First-principles data

| Crystal | Space group | System | Theory | Remark | Isotropic hf interaction constant a of ⁶⁹Ga [MHz] | Ga-69 dipolar hyperfine constant A$_{dip}$ (A∥ = A$_{iso}$ + 2A_dip) [MHz] |
|---|---|---|---|---|---|---|
| wurtzite GaN | P63mc | Ca on Ga's site next to Mn on Ga's site, charge 0, spin 3/2, about Cs symmetry, nucleus: Ga with 4 N at 1.92 to 1.97 Å, 3.23 Å from the atom with the most spin, mean of 2 alike | HSE06 hybrid DFT | the isotropic part lacks core polarization | 29.3 | 1.87 |